Calculated properties

Crystal & Space group & Functional & Hole mass (harmonic mean over directions) [m_e] & Highest zone-centre vibration of the computed cell [cm⁻¹] & Energy of mixing from In2GaAlP4 and In2GaAlSb4 in the I-4 structure [meV/atom] \\
\hline
ordered In0.5Ga0.25Al0.25Sb0.75P0.25 & P1 & DFT (r2SCAN) & 0.110 & 387.1 & 26.55 \\